Calculated properties

an isolated pair of neutral Na and Ni atoms, lowest electronic state found, relative to the separate atoms / scalar-relativistic LDA (remark: not checked against measurements) / two-body interaction energy at 0.45 Å separation 817.5 eV / two-body interaction energy at 0.5 Å separation 594.4 eV / two-body interaction energy at 0.6 Å separation 335.7 eV / two-body interaction energy at 0.7 Å separation 202.4 eV / two-body interaction energy at 0.8 Å separation 124.3 eV / two-body interaction energy at 0.9 Å separation 75.17 eV
an isolated pair of neutral Ti and I atoms, lowest electronic state found, relative to the separate atoms / scalar-relativistic CCSD(T) (remark: not checked against measurements; less sure, as one determinant describes the pair poorly) / two-body interaction energy at 1.8 Å separation 5.726 eV / two-body interaction energy at 2 Å separation 0.658 eV
neutral Cr atom interacting with a neutral W atom in vacuum, pair energy minus the sum of the isolated-atom energies, lowest state found / scalar-relativistic ωB97M-V (remark: not checked against measurements; lacks spin-orbit coupling, which matters here) / two-body interaction energy at 1 Å separation 120.7 eV / two-body interaction energy at 1.1 Å separation 69.37 eV / two-body interaction energy at 1.2 Å separation 38.91 eV / two-body interaction energy at 1.3 Å separation 20.86 eV / two-body interaction energy at 1.4 Å separation 10.47 eV / two-body interaction energy at 1.5 Å separation 4.808 eV
neutral Zn atom interacting with a neutral Ir atom in vacuum, pair energy minus the sum of the isolated-atom energies, lowest state found / scalar-relativistic r²SCAN (remark: not checked against measurements; lacks spin-orbit coupling, which matters here) / two-body interaction energy at 1.6 Å separation 9.747 eV / two-body interaction energy at 1.8 Å separation 2.609 eV / two-body interaction energy at 2 Å separation -0.119 eV / two-body interaction energy at 2.2 Å separation -1.182 eV
neutral Li atom interacting with a neutral Cl atom in vacuum, pair energy minus the sum of the isolated-atom energies, lowest state found / scalar-relativistic ωB97M-V (remark: not checked against measurements) / two-body interaction energy at 0.05 Å separation 10455.5 eV / two-body interaction energy at 0.07 Å separation 6682.0 eV / two-body interaction energy at 0.1 Å separation 3985.2 eV / two-body interaction energy at 0.125 Å separation 2810.6 eV / two-body interaction energy at 0.15 Å separation 2085.4 eV / two-body interaction energy at 0.2 Å separation 1278.9 eV
neutral Si atom interacting with a neutral Zn atom in vacuum, pair energy minus the sum of the isolated-atom energies, lowest state found / scalar-relativistic MP2 (remark: not checked against measurements) / two-body interaction energy at 0.2 Å separation 8020.4 eV / two-body interaction energy at 0.25 Å separation 5039.6 eV / two-body interaction energy at 0.3 Å separation 3294.9 eV / two-body interaction energy at 0.35 Å separation 2226.9 eV / two-body interaction energy at 0.4 Å separation 1546.9 eV / two-body interaction energy at 0.45 Å separation 1108.8 eV
neutral Y atom interacting with a neutral Sb atom in vacuum, pair energy minus the sum of the isolated-atom energies, lowest state found / scalar-relativistic ωB97M-V (remark: not checked against measurements) / two-body interaction energy at 2.2 Å separation 0.057 eV / two-body interaction energy at 2.4 Å separation -1.451 eV
neutral N atom interacting with a neutral Rb atom in vacuum, pair energy minus the sum of the isolated-atom energies, lowest state found / scalar-relativistic CCSD(T) (remark: not checked against measurements) / two-body interaction energy at 1 Å separation 43.62 eV / two-body interaction energy at 1.1 Å separation 26.24 eV / two-body interaction energy at 1.2 Å separation 16.06 eV / two-body interaction energy at 1.3 Å separation 10.10 eV / two-body interaction energy at 1.4 Å separation 6.563 eV / two-body interaction energy at 1.5 Å separation 4.408 eV
an isolated pair of neutral N and Ru atoms, lowest electronic state found, relative to the separate atoms / scalar-relativistic MP2 (remark: not checked against measurements) / two-body interaction energy at 0.45 Å separation 847.5 eV / two-body interaction energy at 0.5 Å separation 629.4 eV / two-body interaction energy at 0.6 Å separation 352.0 eV / two-body interaction energy at 0.7 Å separation 191.4 eV / two-body interaction energy at 0.8 Å separation 102.2 eV / two-body interaction energy at 0.9 Å separation 53.50 eV
neutral F atom interacting with a neutral Te atom in vacuum, pair energy minus the sum of the isolated-atom energies, lowest state found / scalar-relativistic Hartree-Fock (remark: not checked against measurements) / two-body interaction energy at 1.8 Å separation -1.460 eV
neutral Zr atom interacting with a neutral Te atom in vacuum, pair energy minus the sum of the isolated-atom energies, lowest state found / scalar-relativistic MP2 (remark: not checked against measurements) / two-body interaction energy at 1.6 Å separation 23.62 eV / two-body interaction energy at 1.8 Å separation 7.655 eV / two-body interaction energy at 2 Å separation 0.015 eV / two-body interaction energy at 2.2 Å separation -3.271 eV / two-body interaction energy at 2.4 Å separation -4.148 eV
neutral Sr atom interacting with a neutral Y atom in vacuum, pair energy minus the sum of the isolated-atom energies, lowest state found / scalar-relativistic LDA (remark: not checked against measurements) / two-body interaction energy at 0.7 Å separation 733.5 eV / two-body interaction energy at 0.8 Å separation 465.5 eV / two-body interaction energy at 0.9 Å separation 304.8 eV / two-body interaction energy at 1 Å separation 202.6 eV / two-body interaction energy at 1.1 Å separation 136.6 eV / two-body interaction energy at 1.2 Å separation 92.79 eV